Computed values

* C2H2/Si(100)-(2×1)-Cl (one Cl bonded to each dimer atom), coverage 0.85 per nm², intact: r2SCAN+rVV10 (remark: at best metastable, as a reacted form is lower in r2SCAN+rVV10; some Bader basins are ill defined) net atoms-in-molecules (Bader) charge on the adsorbate 0.01 e
* InMe3 adsorbed on α-cristobalite SiO2(101) with 4.9 F per nm², coverage 0.61 per nm², intact: r2SCAN+rVV10 net atoms-in-molecules (Bader) charge on the adsorbate 0.03 e, adsorption-induced change in vacuum level, ΔE_vac 0.00 eV
* HNMe2 adsorbed on bare InP(110), coverage 0.68 per nm², intact: r2SCAN+rVV10 net atoms-in-molecules (Bader) charge on the adsorbate 0.09 e, adsorption-induced change in vacuum level, ΔE_vac -0.60 eV
* SiH2 on Si-terminated tetragonal WSi2(112): rev-vdW-DF2 net QTAIM charge on the adsorbate 0.19 e, work function change upon adsorption at one adsorbate per 1.24 nm² 0.00 eV, highest unscaled harmonic adsorbate frequency ω_max 2128 cm^-1
* HCl on hydroxylated monoclinic HfO2(001) with 7.6 bridging OH per nm², coverage 0.95 per nm², intact: r2SCAN+rVV10 (remark: at best metastable, as a reacted form is lower in r2SCAN+rVV10) net atoms-in-molecules (Bader) charge on the adsorbate -0.04 e, adsorption-induced change in vacuum level, ΔE_vac 0.28 eV
* adsorbed CH2CHCC on β-phase Mo2N(001) with a mixed Mo–N termination: rev-vdW-DF2 (remark: the program warned about an electronic state) net QTAIM charge on the adsorbate -1.52 e, work function change upon adsorption at one adsorbate per 1.08 nm² 0.13 eV, highest unscaled harmonic adsorbate frequency ω_max 2998 cm^-1
* adsorbed F2 on β-Si3N4(0001) with surface densities of 6.0 nm⁻² OH and 6.0 nm⁻² NH, coverage 0.67 per nm², intact: r2SCAN+rVV10 (remark: the surface is metastable, as it has a lower form; at best metastable, as a reacted form is lower in r2SCAN+rVV10) net atoms-in-molecules (Bader) charge on the adsorbate -0.06 e, adsorption-induced change in vacuum level, ΔE_vac 0.04 eV
* OH on Mo(110) with 10.7 preadsorbed O atoms per nm², 1.12 nm² cell: rev-vdW-DF2 (remark: the layer has a lower arrangement that the search missed) net QTAIM charge on the adsorbate -0.53 e, adsorbate-induced work function change -0.36 eV, highest unscaled harmonic adsorbate frequency ω_max 3592 cm^-1
* silicon adatom on fluorine-precovered ruthenium (0001) (11.8 × 10¹⁴ F atoms/cm²), 1.02 nm² cell: rev-vdW-DF2 net QTAIM charge on the adsorbate 0.83 e, adsorbate-induced work function change -0.01 eV, highest unscaled harmonic adsorbate frequency ω_max 278 cm^-1
* CO2(ads) on TiN(111) with NH termination, one NH on every next nitrogen lattice site, coverage 1.08 per nm², intact: r2SCAN+rVV10 (remark: an idealized termination; at best metastable, as a reacted form is lower in r2SCAN+rVV10) net atoms-in-molecules (Bader) charge on the adsorbate -0.02 e, work function shift upon adsorption 0.03 eV
* cyclo[CCH2CH2CHCHCHCH2CH]* on Rh(211): rev-vdW-DF2 net QTAIM charge on the adsorbate -0.25 e, work function change upon adsorption at one adsorbate per 1.07 nm² -0.87 eV, highest unscaled harmonic adsorbate frequency ω_max 3013 cm^-1
* tBuNH2 adsorbed on bare NiSi(010), in the setting Pnma, whose b is the shortest axis, coverage 0.89 per nm², intact: r2SCAN+rVV10 (remark: the thin slab distorts; the surface is metastable, as it has a lower form) net atoms-in-molecules (Bader) charge on the adsorbate -0.06 e, work function shift upon adsorption -1.19 eV